Computed values

interstitial H near the interface of amorphous Y2O3 on amorphous SiO2 (2.0 Å into the amorphous SiO2 from interface 1, bonded to 1 O at charge +1, bonded to 1 Si at charge -1) was studied in HISS (remark: one site in one model; shallow levels aren't counted; includes a wider rearrangement of the stack), where its stable charge with the Fermi level at the VBM of amorphous Y2O3 equals 1 e and its stable charge with the Fermi level at the CBM of amorphous Y2O3 equals -1 e.